Calculated properties

Ga$_{6}$AlAs$_{6}$Sb (R3m, No. 160), neutral Sb interstitial, 42-atom supercell, referenced to the pure elements
functional: OFR2
remark: doubtful: it includes the strain energy of another functional's geometry
formation energy E$_{f}$: 3.94 eV

Ba$_{2}$CaPt$_{7}$B$_{2}$ (C2/m, No. 12), neutral B-site vacancy, 36-atom supercell, referenced to the pure elements
functional: HSE06
remark: doubtful: it includes the strain energy of another functional's geometry
formation energy E$_{f}$: 1.50 eV

Ge$_{3}$Si$_{2}$C$_{3}$ (Fmm2, No. 42), neutral Ge antisite on the Si site, 64-atom supercell, referenced to the pure elements
functional: HSE06
formation energy E$_{f}$: 0.85 eV

Pd3AuTe8 (C2/m), neutral Te vacancy (site 3 of 3), 36-atom cell, from the pure elements
functional: rev-vdW-DF2
remark: doubtful: it includes the strain energy of another functional's geometry
formation energy E$_{f}$: 1.58 eV

NaY2AgSe4 (P2/m), neutral Y vacancy (site 1 of 2), 32-atom cell, from the pure elements
functional: LDA
remark: doubtful: it includes the strain energy of another functional's geometry
formation energy E$_{f}$: 6.52 eV

Mn$_{3}$Sn$_{2}$S$_{2}$ (R$\bar{3}$m, No. 166), neutral Mn-site vacancy, 28-atom supercell, referenced to the pure elements
functional: r2SCAN
remark: doubtful: it includes the strain energy of another functional's geometry
formation energy E$_{f}$: 0.55 eV

Ti$_{2}$NbCN$_{2}$ (I4/mmm, No. 139), neutral C interstitial, 30-atom supercell, referenced to the pure elements
functional: r2SCAN
formation energy E$_{f}$: 4.90 eV

Ti$_{2}$Co$_{2}$Cu$_{2}$GaAl (P$\bar{4}$m2, No. 115), neutral Ti-site vacancy (site 1 of 2), 32-atom supercell, referenced to the pure elements
functional: HSE06
remark: doubtful: it includes the strain energy of another functional's geometry
formation energy E$_{f}$: 1.28 eV

TiNiGe (P4/nmm), neutral Ti-on-Ni antisite, 24-atom cell, from the pure elements
functional: PBEsol
formation energy E$_{f}$: 0.81 eV

Sr$_{4}$RuFeO$_{8}$ (Cmmm, No. 65), neutral O-site vacancy (next to 1 Fe), 28-atom supercell, referenced to the pure elements
functional: HSE06
remark: doubtful: it includes the strain energy of another functional's geometry
formation energy E$_{f}$: 2.60 eV

YSc$_{2}$Hf$_{3}$N$_{6}$ (C2/m, No. 12), neutral Hf antisite on the Sc site, 36-atom supercell, referenced to the pure elements
functional: r2SCAN
formation energy E$_{f}$: 0.82 eV

Cd5ZnTe6 (Pm), neutral Cd vacancy (site 4 of 5), 24-atom cell, from the pure elements
functional: r2SCAN+SOC
remark: doubtful: it includes the strain energy of another functional's geometry
formation energy E$_{f}$: 2.63 eV